We ran DFT (LDA) on the (010) surface plane of orthorhombic Ag-Sn compound AgSn5 (space group Cmmm) (22.0 Å thick film) (remark: doubtful: it includes the strain energy of another functional's geometry) and found that its surface energy γ is 0.59 J/m2. When the (110) surface plane of tetragonal Mn-Zn-Ga compound Mn5ZnGa4 (space group P4/mmm) (7.6 Å thick film) is calculated with HSE03 (remark: doubtful: it includes the strain energy of another functional's geometry), the surface energy γ is 0.74 J/m2. When the (100) surface plane of monoclinic silver vanadium fluoride (AgVF6) (space group C2/m) (3.9 Å thick film) is calculated with HSEsol+SOC (remark: doubtful: it includes the strain energy of another functional's geometry), the surface energy γ is 0.08 J/m2. When the (110) surface plane of cubic magnesium copper phosphide (MgCuP) (space group F-43m) (4.1 Å thick film) is calculated with N12-SX (remark: doubtful: it includes the strain energy of another functional's geometry), the surface energy γ is 0.75 J/m2. We ran HSEsol on the (0001) surface plane of rhombohedral Rh-Ni-Al compound Rh2NiAl4 (space group R-3m) (13.3 Å thick film) (remark: doubtful: it includes the strain energy of another functional's geometry) and found that its surface energy γ is 1.70 J/m2. We ran MACE-MPA-0 (machine-learned potential) on the (11-20) surface plane of rhombohedral In3GaPSb3 (space group R3m) (8.8 Å thick film) and found that its surface energy γ is 0.38 J/m2. When the (010) surface plane of orthorhombic In3B2PAs4 (space group Imm2) (7.6 Å thick film) is calculated with DFT (r2SCAN), the surface energy γ is 0.52 J/m2. When the (11-20) surface of Mg2Pd4In3 (space group P-3m1) (9.1 Å film) is calculated with DFT (r2SCAN), the surface energy γ is 0.92 J/m2. We ran DFT (r2SCAN) on the (110) surface plane of orthorhombic Rh-Ni compound Rh3Ni (space group Pmmm) (4.3 Å thick film) (remark: doubtful) and found that its surface energy γ is 2.05 J/m2. We ran DFT (r2SCAN) on the (010) surface plane of monoclinic zirconium cobalt silicide (Zr2CoSi2) (space group C2/m) (5.8 Å thick film) and found that its surface energy γ is 2.54 J/m2. We ran hybrid DFT (HSE06) on the (10-10) surface plane of trigonal Ba-Ag compound Ba2Ag (space group P-3m1) (16.4 Å thick film) (remark: doubtful: it includes the strain energy of another functional's geometry) and found that its surface energy γ is 0.37 J/m2. We ran hybrid DFT (HSE06) on the (010) surface plane of orthorhombic calcium vanadium oxide (Ca2VO4) (space group Pbam) (13.7 Å thick film) and found that its surface energy γ is 1.35 J/m2.